First-principles data

| formula | space group | theory | result |
|---|---|---|---|
| avogadrite (potassium fluoroborate) | - | HSE06 | calculated direct gap E_g^dir 10.87 eV |
| Rb2PtBr2Cl3 | I4/mmm | r²SCAN+rVV10 | magnetic moment 0.00 Bohr magnetons per atom |